Calculated properties

PW6B95-D3(BJ)//ωB97X-D3(BJ) run on gas-phase ligand exchange Ir(cod)Cp + AlH3 → IrH(cod) + AlH2Cp, cod: 1,5-cyclooctadiene (remark: not checked against measurements; one step's saddle wasn't found in DFT) finished: TS enthalpy at 298 K relative to separated reactants (singlet pathway, step 1 of 2) = 17.3 kJ mol⁻¹
r2SCAN-D4//ωB97X-D3(BJ) run on the gas-phase ligand exchange Ni(CH2CHCH2)Cp + Al(C2H5)3 → Ni(C2H5)Cp + Al(CH2CHCH2)(C2H5)2 (remark: not checked against measurements; spin-contaminated) finished: TS enthalpy at 298 K relative to separated reactants (singlet pathway, step 1 of 2) = 35.7 kJ mol⁻¹
CCSD(T)//ωB97X-D3(BJ) run on the gas-phase oxidative addition RhCl(CO) + SiHCl3 → RhH(SiCl3)Cl(CO) (remark: the same calculation in ωB97M-V missed its lab check on activation energies; its basis overbinds saddles with such heavy atoms, so the barrier is probably too low) finished: enthalpy of the activated complex at 298 K relative to the separated-reactant asymptote (triplet route, elementary step 2 of 2) = 48.1 kJ mol⁻¹
PW6B95-D3(BJ)//ωB97X-D3(BJ) run on gas-phase protolysis Ti(N(CH3)2)3Cp + HCOOH → Ti(N(CH3)2)2(HCOO)Cp + HN(CH3)2 (remark: the same calculation in ωB97M-V missed its lab check on activation energies; a lower saddle may exist) finished: TS enthalpy at 298 K relative to separated reactants (singlet pathway, step 1 of 2) = -49.7 kJ mol⁻¹
ωB97M-V//ωB97X-D3(BJ) run on gas-phase protolysis Ru(CH3)Cp(CO)2 + HCOOH → Ru(HCOO)Cp(CO)2 + CH4 (remark: this method missed its lab check on activation energies; one step's saddle wasn't found in DFT) finished: TS enthalpy at 298 K relative to separated reactants (singlet pathway, step 1 of 2) = 102.9 kJ mol⁻¹
PW6B95-D3(BJ)//ωB97X-D3(BJ) run on the gas-phase ligand exchange Pt(CH3)2(cod) + SiH(CH3)3 → PtH(CH3)(cod) + Si(CH3)4, cod: 1,5-cyclooctadiene (remark: not checked against measurements; part of the path wasn't followed, so the barrier may be higher) finished: TS enthalpy at 298 K relative to separated reactants (singlet pathway, step 2 of 2) = 76.1 kJ mol⁻¹
PW6B95-D3(BJ)//ωB97X-D3(BJ) run on gas-phase ligand exchange MoCp2Cl2 + AlH3 → MoHCpCl2 + AlH2Cp (remark: not checked against measurements) finished: TS enthalpy at 298 K relative to separated reactants (singlet pathway, step 1 of 2) = 68.7 kJ mol⁻¹
CCSD(T)//ωB97X-D3(BJ) run on ZrCl4 + BBr3 → ZrBrCl3 + BBr2Cl (gas-phase ligand exchange) (remark: not checked against measurements; its basis overbinds saddles with such heavy atoms, so the barrier is probably too low) finished: TS enthalpy at 298 K relative to separated reactants (singlet pathway, step 1 of 2) = 7.0 kJ mol⁻¹
ωB97M-V//ωB97X-D3(BJ) run on ReF6 + TiCl4 → ReClF5 + TiCl3F (gas-phase ligand exchange) (remark: not checked against measurements; strong spin-orbit coupling is left out) finished: transition-state enthalpy at 298 K relative to the separated reactants, doublet path, step 2 of 2 = 47.2 kJ mol⁻¹
r2SCAN-D4//ωB97X-D3(BJ) run on ligand exchange Ta(N(CH3)2)5 + BH3 → TaH(N(CH3)2)4 + BH2N(CH3)2 in the gas phase (remark: not checked against measurements) finished: TS enthalpy at 298 K relative to separated reactants (singlet pathway, step 2 of 2) = -109.8 kJ mol⁻¹
PW6B95-D3(BJ)//ωB97X-D3(BJ) run on WBr5 + BCl3 → WBr4Cl + BBrCl2 (gas-phase ligand exchange) (remark: not checked against measurements; strong spin-orbit coupling is left out) finished: transition-state enthalpy at 298 K relative to the separated reactants, doublet path, step 1 of 2 = 1.1 kJ mol⁻¹
PW6B95-D3(BJ)//ωB97X-D3(BJ) run on Mo(CH3)3F3 + Al(CH3)3 → Mo(CH3)4F2 + Al(CH3)2F (gas-phase ligand exchange) (remark: not checked against measurements) finished: TS enthalpy at 298 K relative to separated reactants (singlet pathway, step 2 of 2) = -90.4 kJ mol⁻¹
PW6B95-D3(BJ)//ωB97X-D3(BJ) run on the gas-phase ligand exchange Sc(Me-amd)Cp2 + Si2H6 → ScHCp2 + CH3NC(CH3)N(CH3)SiH2SiH3, Me-amd: N,N'-dimethylacetamidinate (remark: not checked against measurements) finished: TS enthalpy at 298 K relative to separated reactants (singlet pathway, step 1 of 2) = 31.9 kJ mol⁻¹
ωB97M-V//ωB97X-D3(BJ) run on MoO2Cl2 + BBr3 → MoO2BrCl + BBr2Cl (gas-phase ligand exchange) (remark: not checked against measurements) finished: TS enthalpy at 298 K relative to separated reactants (singlet pathway, step 2 of 2) = 19.0 kJ mol⁻¹